Computed values

## the gas-phase dissociative electron attachment e⁻ + InH2I → InH2⁻ + I
r²SCAN-D4//ωB97X-D3(BJ) results
remark: not checked against measurements
thermodynamic threshold energy at 0 K: 1.72 eV

## reaction WH2Cl(g) + e⁻ → WH2⁻(g) + Cl(g)
B2GP-PLYP-D3(BJ)//ωB97X-D3(BJ) results
remark: not checked against measurements
thermodynamic threshold energy at 0 K: 3.89 eV

## the gas-phase dissociative electron attachment e⁻ + Sn(allyl)Cl3 → SnCl3⁻ + allyl
PBE0-D3(BJ)//ωB97X-D3(BJ) results
remark: not checked against measurements
thermodynamic threshold energy at 0 K: -1.88 eV

## the gas-phase dissociative ionization e⁻ + InF2Br → InFBr⁺ + F + 2 e⁻
r²SCAN-D4//ωB97X-D3(BJ) results
remark: not checked against measurements
thermodynamic threshold energy at 0 K: 12.78 eV

## gas-phase dissociative ionization e⁻ + MoCl3(PMe3) → MoCl2(PMe3) + Cl⁺ + 2 e⁻
B2GP-PLYP-D3(BJ)//ωB97X-D3(BJ) results
remark: not checked against measurements; a ground state's spin is unsure
thermodynamic threshold energy at 0 K: 16.57 eV

## gas-phase dissociative electron attachment e⁻ + Si(SiMe3)F3 → SiF3⁻ + SiMe3
ωB97M-V//ωB97X-D3(BJ) results
remark: not checked against measurements
thermodynamic threshold energy at 0 K: 1.29 eV

## gas-phase dissociative ionization e⁻ + Mo(vinyl)F5 → Mo(vinyl)F4 + F⁺ + 2 e⁻
r²SCAN-D4//ωB97X-D3(BJ) results
remark: not checked against measurements
thermodynamic threshold energy at 0 K: 21.06 eV

## gas-phase electron-impact dissociative ionization e + C2F5Br → CF3CFBr⁺ + F + 2e, parent molecule: bromopentafluoroethane
B2GP-PLYP-D3(BJ)//ωB97X-D3(BJ) results
remark: this method's mean absolute error is over its lab check's limit
thermodynamic threshold energy at 0 K: 13.64 eV

## gas-phase dissociative electron attachment e⁻ + Mo(NtBu)2(NMe2) → Mo(NtBu)(NMe2)⁻ + NtBu
r²SCAN-D4//ωB97X-D3(BJ) results
remark: not checked against measurements
thermodynamic threshold energy at 0 K: 4.25 eV

## reaction MoOClBr(g) + e⁻ → MoOBr⁻(g) + Cl(g)
PBE0-D3(BJ)//ωB97X-D3(BJ) results
remark: not checked against measurements; a ground state's spin is unsure
thermodynamic threshold energy at 0 K: 3.06 eV

## gas-phase ion-pair formation e⁻ + SiF(NHMe) → SiF⁻ + NHMe⁺ (rearranged) + e⁻
r²SCAN-D4//ωB97X-D3(BJ) results
remark: not checked against measurements
thermodynamic threshold energy at 0 K: 9.37 eV

## the gas-phase dissociative ionization e⁻ + Mo(iPrCp)2H2 → Mo(iPrCp)2H + H⁺ + 2 e⁻
PBE0-D3(BJ)//ωB97X-D3(BJ) results
remark: not checked against measurements
thermodynamic threshold energy at 0 K: 16.34 eV

## gas-phase dissociative electron attachment e⁻ + GeMe(NH2)2 → Ge(NH2)2 + CH3⁻
B2GP-PLYP-D3(BJ)//ωB97X-D3(BJ) results
remark: not checked against measurements
thermodynamic threshold energy at 0 K: 1.04 eV

## gas-phase DI process e⁻ + Mo(CO)4(PF3) → 2e⁻ + Mo(CO)3(PF3)⁺ + CO
B2GP-PLYP-D3(BJ)//ωB97X-D3(BJ) results
remark: not checked against measurements
thermodynamic threshold energy at 0 K: 10.03 eV

## gas-phase electron-impact dissociative ionization e + ZnH(CF3) → Zn(CF3)⁺ + H + 2e
CCSD(T)//ωB97X-D3(BJ) results
remark: not checked against measurements
thermodynamic threshold energy at 0 K: 11.62 eV

## reaction Al2Cl6(g) + e⁻ → AlCl3⁺(g) + AlCl3⁻(g) + e⁻
r²SCAN-D4//ωB97X-D3(BJ) results
remark: not checked against measurements
thermodynamic threshold energy at 0 K: 11.01 eV

## the gas-phase dissociative electron attachment e⁻ + ZnCl(acac) → Zn(acac)⁻ + Cl, acac: acetylacetonato
B2GP-PLYP-D3(BJ)//ωB97X-D3(BJ) results
remark: not checked against measurements
thermodynamic threshold energy at 0 K: 3.22 eV

## TiF + F⁻ channel of DEA to gaseous TiF2
r²SCAN-D4//ωB97X-D3(BJ) results
remark: not checked against measurements
thermodynamic threshold energy at 0 K: 3.16 eV

## gas-phase ion-pair formation e⁻ + Zr(NHMe)(OMe)3 → Zr(OMe)3⁺ + NHMe⁻ + e⁻
r²SCAN-D4//ωB97X-D3(BJ) results
remark: not checked against measurements
thermodynamic threshold energy at 0 K: 9.25 eV

## TeH⁻ formation through loss of neutral SH in DEA to gaseous TeH(SH)
r²SCAN-D4//ωB97X-D3(BJ) results
remark: not checked against measurements
thermodynamic threshold energy at 0 K: 0.10 eV

## ion-pair production in the gas phase (e + SnCl(NH2) → SnCl⁺ + NH2⁻ + e)
CCSD(T)//ωB97X-D3(BJ) results
remark: not checked against measurements
thermodynamic threshold energy at 0 K: 9.72 eV

## the gas-phase dissociative ionization e⁻ + GeBrI → GeI⁺ + Br + 2 e⁻
ωB97M-V//ωB97X-D3(BJ) results
remark: not checked against measurements
thermodynamic threshold energy at 0 K: 10.47 eV

## reaction SnHBr3(g) + e⁻ → SnHBr2⁻(g) + Br(g)
r²SCAN-D4//ωB97X-D3(BJ) results
remark: not checked against measurements
thermodynamic threshold energy at 0 K: -0.08 eV

## reaction WCl3(NH2)(g) + e⁻ → WCl2(NH2)⁻(g) + Cl(g)
CCSD(T)//ωB97X-D3(BJ) results
remark: not checked against measurements; a ground state's spin is unsure
thermodynamic threshold energy at 0 K: 2.55 eV

## gas-phase dissociative ionization e⁻ + Zn(EtCp)2 → Zn(EtCp)⁺ + EtCp + 2 e⁻
ωB97M-V//ωB97X-D3(BJ) results
remark: not checked against measurements
thermodynamic threshold energy at 0 K: 9.83 eV

## the gas-phase dissociative electron attachment e⁻ + Sb(OEt)2 → Sb(OEt)⁻ + OEt
PBE0-D3(BJ)//ωB97X-D3(BJ) results
remark: not checked against measurements; a structure keeps a stray imaginary mode
thermodynamic threshold energy at 0 K: 1.55 eV

## gas-phase ion-pair formation e⁻ + SiH3CH2SiH2Me → SiH3CH2SiH2⁺ (rearranged) + CH3⁻ + e⁻, parent molecule: 1,3-disilabutane
r²SCAN-D4//ωB97X-D3(BJ) results
remark: not checked against measurements
thermodynamic threshold energy at 0 K: 10.32 eV

## gas-phase dissociative ionization e⁻ + YCl2(NEtMe) → YCl2 + NEtMe⁺ (rearranged) + 2 e⁻
PBE0-D3(BJ)//ωB97X-D3(BJ) results
remark: not checked against measurements
thermodynamic threshold energy at 0 K: 8.94 eV

## the gas-phase dissociative electron attachment e⁻ + BCl(NH2)2 → B(NH2)2⁻ + Cl
CCSD(T)//ωB97X-D3(BJ) results
remark: not checked against measurements
thermodynamic threshold energy at 0 K: 5.13 eV

## the gas-phase dissociative electron attachment e⁻ + V(O)Me2 → V(O)Me + CH3⁻
r²SCAN-D4//ωB97X-D3(BJ) results
remark: not checked against measurements
thermodynamic threshold energy at 0 K: 2.71 eV

## electron-impact ion-pair formation from gas-phase InF2(NH2) giving InF(NH2)⁺ and F⁻
PBE0-D3(BJ)//ωB97X-D3(BJ) results
remark: not checked against measurements
thermodynamic threshold energy at 0 K: 8.99 eV

## gas-phase dissociative electron attachment e⁻ + AsH2(OEt) → AsH(OEt) + H⁻
r²SCAN-D4//ωB97X-D3(BJ) results
remark: not checked against measurements
thermodynamic threshold energy at 0 K: 2.21 eV